Relaxed structures from a DFT study of Cd on B's site at the B core of the 90° Shockley partial in BAs (F-43m)

They can include metastable forms and reference structures, such as a clean host or a free molecule. Learned potentials proposed many of the starting structures, and made any amorphous part.

The defect in the dipole's cell (As288B287Cd, charge -1), relaxed in r2SCAN:
576
Lattice="16.5858 -16.6472 0.0114 18.557 16.6472 -0.0169 0 0 13.5337" pbc="T T T"
As 17.32 -14.204 0.025
B 19.227 -13.487 0.022
As 13.287 -11.451 0.021
As 19.146 -11.419 0.016
B 15.239 -10.743 0.021
B 21.06 -10.691 0.01
As 9.287 -8.676 0.023
As 15.209 -8.662 0.017
As 21.036 -8.643 0.008
B 11.268 -7.972 0.008
B 17.166 -7.967 0.014
As 17.19 -5.891 0.014
As 22.985 -5.919 0.002
B 24.925 -5.272 0.018
B 7.238 -5.161 0.024
B 13.29 -5.189 0.013
B 19.151 -5.199 0.01
As 24.958 -3.23 0.022
As 30.629 -3.211 0.006
As 6.931 -3.083 0.036
As 13.382 -3.104 0.012
As 19.238 -3.126 0.011
B 3.189 -2.422 0.03
B 15.383 -2.423 0.011
B 21.203 -2.443 0.002
Cd 9.271 -2.256 0.007
As 32.33 -0.375 -0.002
As 15.579 -0.346 0.022
B 17.56 0.349 0.005
B 0.977 0.356 0.035
As 17.791 2.421 0.009
As 29.99 2.367 0.022
As 12.054 2.528 0.016
As 6.434 2.563 -0.001
B 25.819 3.008 0.026
B 19.78 3.116 0.007
B 31.932 3.12 0.015
B 13.993 3.165 0.005
As 25.847 5.129 0.014
As 14.071 5.219 0.006
As 19.885 5.19 0.007
B 27.841 5.843 0.009
B 16.015 5.899 0.005
B 21.868 5.871 0.01
As 16.047 7.961 0.006
As 21.898 7.955 0.009
B 12.189 8.639 0.01
B 23.865 8.644 0.015
B 17.989 8.658 0.004
As 12.18 10.679 0.025
As 17.969 10.73 0.004
As 23.846 10.739 0.011
B 14.098 11.383 -0.002
B 19.906 11.433 0.005
As 19.819 13.51 0.006
B 15.929 14.182 -0.001
B 26.884 -2.596 0.083
As 2.974 -0.33 0.063
B 6.639 0.501 0.055
As 27.08 -0.595 0.293
B 11.594 0.526 0.274
B 9.926 0.546 0.949
As 9.306 2.558 1.531
As 29.445 -0.521 1.624
B 7.355 5.976 1.644
As 14.406 -14.219 1.715
B 16.329 -13.502 1.716
As 16.237 -11.431 1.711
As 22.027 -11.373 1.698
B 12.26 -10.793 1.712
B 18.17 -10.728 1.708
As 12.246 -8.686 1.709
As 18.14 -8.658 1.705
As 23.93 -8.642 1.677
B 8.296 -7.958 1.715
B 14.221 -7.979 1.712
B 20.079 -7.956 1.702
B 25.874 -8.002 1.694
As 25.875 -5.975 1.702
As 14.249 -5.886 1.714
As 20.101 -5.894 1.701
As 8.307 -5.827 1.711
B 27.802 -5.313 1.743
B 10.35 -5.213 1.726
B 16.228 -5.198 1.71
B 22.048 -5.215 1.695
As 16.319 -3.118 1.714
As 22.119 -3.149 1.697
B 29.694 -2.551 1.704
B 24.067 -2.491 1.706
B 18.3 -2.426 1.703
As 18.478 -0.351 1.698
As 24.218 -0.405 1.68
B 20.47 0.342 1.677
B 33.231 0.343 1.693
B 14.694 0.355 1.726
As 14.896 2.432 1.701
As 20.739 2.411 1.694
As 3.623 2.466 1.71
B 28.872 2.971 1.708
B 16.859 3.122 1.701
B 22.776 3.077 1.695
B 5.491 3.229 1.696
B 11.172 3.292 1.677
As 28.829 5.111 1.701
As 16.961 5.194 1.697
As 22.856 5.167 1.699
As 11.199 5.302 1.686
B 24.86 5.832 1.716
B 13.138 5.93 1.694
B 18.923 5.889 1.698
As 13.155 7.969 1.701
As 18.96 7.965 1.698
As 24.879 7.954 1.706
B 15.085 8.656 1.696
B 20.918 8.66 1.699
As 15.067 10.712 1.696
As 20.9 10.743 1.7
B 16.988 11.419 1.695
B 22.851 11.458 1.706
As 16.908 13.488 1.691
B 18.816 14.2 1.697
As 18.61 16.292 1.7
As 27.799 -3.284 1.774
As 4.178 -3.098 1.754
B 6.104 -2.356 1.769
B 12.503 -2.4 1.75
As 12.731 -0.308 1.768
B 3.945 0.388 1.77
As 26.738 2.302 1.758
As 10.548 -3.165 1.86
As 6.004 -0.243 1.856
B 26.176 0.278 1.878
As 9.842 -0.261 3.024
B 30.312 0.303 3.336
B 8.338 3.288 3.251
As 8.324 5.308 3.312
As 17.326 -14.204 3.408
B 19.232 -13.486 3.41
As 13.288 -11.457 3.403
As 19.148 -11.42 3.4
B 15.24 -10.747 3.402
B 21.064 -10.706 3.395
As 9.285 -8.69 3.407
As 15.212 -8.668 3.401
As 21.037 -8.654 3.392
B 11.272 -8.001 3.42
B 17.167 -7.97 3.397
B 22.97 -7.974 3.376
As 11.295 -5.909 3.418
As 17.193 -5.895 3.398
As 22.978 -5.935 3.384
B 24.918 -5.31 3.386
B 13.284 -5.184 3.418
B 19.152 -5.199 3.393
B 7.309 -5.11 3.406
As 24.937 -3.289 3.39
As 30.636 -3.204 3.403
As 19.238 -3.128 3.392
As 7.296 -2.975 3.392
B 3.154 -2.432 3.425
B 15.396 -2.417 3.431
B 21.197 -2.442 3.386
B 9.46 -2.328 3.357
As 21.353 -0.367 3.376
As 32.307 -0.377 3.37
As 2.956 -0.337 3.418
As 15.561 -0.339 3.444
B 23.303 0.3 3.353
B 0.987 0.358 3.397
B 11.784 0.389 3.431
B 17.563 0.353 3.413
As 17.796 2.424 3.394
As 23.714 2.359 3.412
As 29.98 2.372 3.382
As 12.022 2.474 3.368
As 6.457 2.568 3.389
B 13.972 3.137 3.388
B 19.788 3.117 3.388
B 31.93 3.114 3.383
As 25.844 5.12 3.431
As 14.06 5.204 3.386
As 19.891 5.195 3.388
B 27.84 5.832 3.399
B 16.008 5.888 3.388
B 21.877 5.879 3.389
B 10.248 5.967 3.372
As 10.251 7.992 3.383
As 16.043 7.953 3.387
As 21.912 7.971 3.389
B 12.193 8.639 3.395
B 17.984 8.653 3.389
B 23.889 8.673 3.393
As 12.187 10.673 3.411
As 17.965 10.724 3.388
As 23.884 10.785 3.389
B 14.101 11.387 3.395
B 19.899 11.426 3.391
As 19.8 13.501 3.397
B 15.935 14.183 3.384
As 13.399 -3.084 3.451
B 26.837 -2.595 3.481
B 25.815 2.998 3.464
As 26.571 -0.591 3.739
B 6.911 0.569 3.683
B 8.561 0.55 4.389
As 24.252 -0.551 4.933
As 9.182 2.518 4.919
B 7.365 5.963 5.028
As 14.398 -14.225 5.096
B 16.325 -13.508 5.099
As 16.235 -11.436 5.095
As 22.033 -11.381 5.089
B 12.29 -10.771 5.101
B 18.169 -10.733 5.091
As 12.268 -8.687 5.099
As 18.138 -8.664 5.089
As 23.936 -8.645 5.063
B 8.291 -7.97 5.097
B 14.233 -7.975 5.096
B 20.076 -7.963 5.082
B 25.874 -7.984 5.083
As 25.876 -5.953 5.091
As 14.261 -5.89 5.098
As 20.096 -5.905 5.083
As 8.293 -5.846 5.095
B 27.811 -5.304 5.114
B 16.239 -5.199 5.093
B 22.039 -5.233 5.075
B 10.287 -5.143 5.084
As 27.801 -3.272 5.141
As 22.099 -3.183 5.075
As 4.215 -3.12 5.091
As 16.348 -3.121 5.101
As 10.301 -3.014 5.093
B 24.036 -2.564 5.068
B 29.665 -2.506 5.084
B 6.158 -2.37 5.086
B 12.363 -2.357 5.131
B 18.321 -2.425 5.092
As 29.509 -0.41 5.051
As 18.5 -0.35 5.094
B 20.476 0.348 5.076
B 33.245 0.342 5.064
B 3.838 0.374 5.12
B 14.579 0.369 5.144
As 26.99 2.338 5.148
As 14.883 2.437 5.089
As 20.732 2.418 5.084
As 3.63 2.464 5.088
B 16.856 3.121 5.083
B 22.751 3.096 5.084
B 28.958 3.079 5.094
B 5.513 3.221 5.088
B 11.122 3.173 5.053
As 11.172 5.233 5.059
As 16.96 5.195 5.081
As 22.848 5.179 5.085
As 28.882 5.165 5.087
B 13.117 5.898 5.077
B 18.925 5.887 5.08
B 24.847 5.854 5.099
As 13.144 7.948 5.083
As 18.961 7.963 5.08
As 24.873 7.963 5.088
B 15.082 8.637 5.078
B 20.92 8.656 5.081
As 15.069 10.692 5.077
As 20.901 10.738 5.079
B 16.987 11.415 5.079
B 22.853 11.444 5.081
As 16.912 13.487 5.078
B 18.82 14.198 5.085
As 18.636 16.292 5.075
As 5.792 -0.285 5.165
As 12.498 -0.265 5.236
B 27.553 0.298 5.276
As 8.671 -0.272 6.403
B 9.142 -2.336 6.68
As 21.435 -0.373 6.734
B 23.476 0.303 6.703
B 30.416 0.298 6.727
As 23.754 2.37 6.746
B 8.34 3.26 6.652
As 8.318 5.288 6.711
B 10.246 5.948 6.747
As 17.326 -14.206 6.792
B 19.234 -13.492 6.788
As 13.293 -11.461 6.789
As 19.151 -11.421 6.782
B 15.242 -10.747 6.788
B 21.065 -10.693 6.773
As 9.285 -8.682 6.79
As 15.215 -8.668 6.785
As 21.042 -8.641 6.772
B 11.265 -7.978 6.777
B 17.171 -7.969 6.781
B 22.977 -7.954 6.756
As 11.283 -5.869 6.764
As 17.199 -5.895 6.782
As 22.993 -5.908 6.767
B 24.938 -5.255 6.782
B 7.258 -5.17 6.786
B 13.279 -5.183 6.781
B 19.158 -5.198 6.776
As 24.972 -3.204 6.79
As 30.636 -3.225 6.762
As 7.191 -3.077 6.781
As 13.369 -3.093 6.78
As 19.256 -3.125 6.777
B 3.21 -2.428 6.798
B 15.383 -2.418 6.779
B 21.218 -2.444 6.767
As 32.357 -0.378 6.756
As 2.985 -0.337 6.833
As 15.581 -0.342 6.789
B 0.99 0.353 6.806
B 6.735 0.398 6.835
B 17.565 0.352 6.773
As 17.794 2.424 6.776
As 29.998 2.369 6.785
As 6.484 2.494 6.767
As 12.06 2.551 6.786
B 25.827 3.01 6.791
B 19.784 3.118 6.775
B 31.94 3.115 6.781
B 13.998 3.176 6.773
As 25.85 5.129 6.779
As 14.073 5.226 6.773
As 19.888 5.193 6.775
B 27.842 5.841 6.774
B 16.017 5.903 6.772
B 21.872 5.875 6.777
As 10.25 7.978 6.756
As 16.049 7.963 6.773
As 21.905 7.961 6.776
B 12.189 8.636 6.776
B 17.991 8.659 6.772
B 23.875 8.655 6.781
As 12.182 10.674 6.79
As 17.972 10.73 6.771
As 23.858 10.753 6.776
B 14.102 11.373 6.762
B 19.91 11.432 6.773
As 19.83 13.508 6.774
B 15.932 14.177 6.763
B 26.913 -2.583 6.856
As 27.216 -0.586 7.126
B 11.604 0.566 7.058
B 9.95 0.563 7.752
As 10.314 -3.005 8.331
As 29.482 -0.555 8.318
As 9.32 2.545 8.283
As 23.93 -8.639 8.439
B 10.292 -5.132 8.424
B 12.415 -2.357 8.448
B 20.493 0.342 8.441
B 5.502 3.213 8.442
B 11.173 3.306 8.446
B 7.355 5.981 8.399
As 14.406 -14.222 8.482
B 16.33 -13.504 8.481
As 16.238 -11.433 8.477
As 22.032 -11.382 8.452
B 12.263 -10.799 8.474
B 18.171 -10.729 8.472
As 12.249 -8.695 8.466
As 18.143 -8.659 8.47
B 8.294 -7.963 8.483
B 14.223 -7.981 8.473
B 20.082 -7.955 8.465
B 25.874 -7.999 8.458
As 25.875 -5.971 8.468
As 14.251 -5.888 8.472
As 20.106 -5.893 8.467
As 8.295 -5.835 8.473
B 27.806 -5.322 8.51
B 16.233 -5.198 8.47
B 22.053 -5.212 8.462
As 27.802 -3.297 8.548
As 4.237 -3.1 8.493
As 16.34 -3.117 8.464
As 22.127 -3.146 8.465
B 29.699 -2.581 8.461
B 24.076 -2.487 8.478
B 6.2 -2.361 8.512
B 18.316 -2.426 8.461
As 18.494 -0.352 8.46
As 24.244 -0.404 8.451
As 12.734 -0.284 8.528
B 33.227 0.341 8.459
B 3.952 0.38 8.532
B 14.7 0.364 8.491
As 26.741 2.311 8.529
As 14.899 2.44 8.467
As 20.747 2.411 8.459
As 3.63 2.46 8.47
B 28.871 2.977 8.472
B 16.862 3.126 8.468
B 22.784 3.075 8.462
As 28.83 5.114 8.465
As 16.963 5.198 8.464
As 22.859 5.166 8.465
As 11.201 5.309 8.455
B 24.861 5.833 8.482
B 13.139 5.934 8.462
B 18.925 5.892 8.465
As 13.156 7.971 8.468
As 18.963 7.967 8.465
As 24.879 7.955 8.473
B 15.086 8.656 8.464
B 20.922 8.663 8.466
As 15.068 10.711 8.464
As 20.907 10.747 8.466
B 16.988 11.417 8.462
B 22.862 11.459 8.469
As 16.906 13.485 8.455
B 18.812 14.198 8.457
As 18.608 16.289 8.466
As 6.015 -0.258 8.621
B 26.211 0.281 8.655
As 9.849 -0.232 9.786
B 9.454 -2.307 10.022
B 8.326 3.305 9.987
B 21.062 -10.704 10.15
B 11.268 -7.982 10.144
B 22.969 -7.973 10.14
As 11.287 -5.877 10.125
As 13.402 -3.075 10.141
B 15.401 -2.414 10.147
As 21.368 -0.367 10.146
As 32.272 -0.385 10.119
B 23.328 0.297 10.136
B 30.236 0.303 10.099
As 29.963 2.378 10.148
As 12.025 2.481 10.133
As 6.443 2.59 10.147
B 31.924 3.11 10.149
As 8.321 5.322 10.07
B 10.247 5.972 10.138
As 19.802 13.501 10.144
B 15.93 14.18 10.147
As 17.322 -14.204 10.171
B 19.228 -13.484 10.168
As 13.283 -11.458 10.168
As 19.146 -11.419 10.162
B 15.238 -10.749 10.166
As 9.285 -8.682 10.171
As 15.21 -8.668 10.165
As 21.037 -8.653 10.153
B 17.167 -7.971 10.161
As 17.194 -5.895 10.161
As 22.978 -5.934 10.152
B 24.917 -5.308 10.155
B 13.282 -5.174 10.159
B 19.153 -5.199 10.158
B 7.311 -5.101 10.175
As 24.936 -3.286 10.163
As 30.631 -3.206 10.177
As 19.241 -3.127 10.156
As 7.303 -2.964 10.185
B 26.837 -2.593 10.246
B 3.158 -2.431 10.158
B 21.201 -2.442 10.154
As 2.947 -0.337 10.174
As 15.57 -0.339 10.199
B 0.977 0.357 10.159
B 11.792 0.397 10.204
B 17.571 0.353 10.173
As 17.8 2.425 10.158
As 23.719 2.36 10.183
B 25.815 3.005 10.235
B 13.974 3.141 10.156
B 19.791 3.117 10.153
As 25.844 5.125 10.198
As 14.061 5.207 10.153
As 19.893 5.195 10.154
B 27.84 5.837 10.166
B 16.009 5.89 10.155
B 21.879 5.88 10.155
As 10.25 7.996 10.15
As 16.043 7.955 10.155
As 21.914 7.972 10.156
B 12.193 8.638 10.163
B 17.985 8.654 10.156
B 23.891 8.676 10.161
As 12.186 10.67 10.181
As 17.965 10.725 10.154
As 23.887 10.789 10.158
B 14.098 11.385 10.163
B 19.9 11.427 10.154
B 6.879 0.594 10.415
As 26.545 -0.587 10.494
B 8.523 0.619 11.081
As 10.513 -3.083 11.601
As 24.255 -0.55 11.747
As 9.178 2.584 11.669
As 22.022 -11.363 11.848
As 12.261 -8.667 11.849
As 23.933 -8.644 11.829
B 20.074 -7.965 11.848
As 20.093 -5.906 11.85
B 10.327 -5.16 11.808
B 22.035 -5.235 11.844
As 22.094 -3.183 11.847
As 4.168 -3.114 11.835
B 24.032 -2.567 11.843
B 12.459 -2.376 11.826
B 18.31 -2.425 11.85
B 6.077 -2.35 11.84
As 29.465 -0.41 11.841
B 20.472 0.347 11.841
B 33.208 0.341 11.829
As 20.731 2.418 11.85
As 3.614 2.475 11.849
B 16.858 3.12 11.848
B 11.128 3.181 11.819
B 5.489 3.251 11.841
As 11.174 5.241 11.826
As 16.96 5.194 11.847
B 13.12 5.901 11.845
B 18.924 5.886 11.847
B 7.361 5.965 11.791
As 18.96 7.962 11.846
B 15.081 8.64 11.846
B 20.918 8.654 11.848
As 15.067 10.697 11.847
As 20.898 10.737 11.845
B 16.986 11.417 11.845
B 22.848 11.447 11.845
As 16.91 13.491 11.843
B 18.821 14.201 11.842
As 18.617 16.292 11.833
As 14.387 -14.223 11.862
B 16.319 -13.509 11.863
As 16.23 -11.436 11.861
B 12.284 -10.759 11.86
B 18.166 -10.733 11.857
As 18.135 -8.663 11.855
B 8.295 -7.954 11.866
B 14.23 -7.969 11.855
B 25.872 -7.985 11.85
As 25.872 -5.955 11.86
As 14.256 -5.883 11.851
As 8.304 -5.819 11.862
B 27.806 -5.304 11.882
B 16.235 -5.197 11.852
As 27.792 -3.273 11.91
As 16.331 -3.12 11.85
B 29.653 -2.502 11.859
As 18.498 -0.35 11.857
As 5.753 -0.254 11.912
B 3.811 0.387 11.875
B 14.59 0.365 11.905
As 26.98 2.342 11.918
As 14.886 2.434 11.854
B 22.749 3.098 11.851
B 28.949 3.081 11.865
As 22.848 5.18 11.852
As 28.878 5.169 11.854
B 24.848 5.858 11.866
As 13.145 7.951 11.852
As 24.875 7.968 11.857
As 12.522 -0.282 11.986
B 27.508 0.301 12.04
As 8.519 0.043 13.079
B 8.322 3.272 13.424
B 22.972 -7.963 13.525
As 11.297 -5.867 13.53
As 21.411 -0.37 13.509
B 23.432 0.304 13.481
B 30.381 0.294 13.526
As 23.74 2.368 13.516
As 8.313 5.299 13.482
B 10.246 5.948 13.515
As 10.25 7.98 13.524
